[DFT (PBEsol)] hcp Co (remark: doubtful): mean Fermi velocity = 3.609 10⁵ m/s